DFT results

crystal & symmetry & case & method & volume [A^3/atom] \\
\hline
HCoOCl & P6$_{3}$mc & magnetic configuration: parallel & PBEsol & 12.0 \\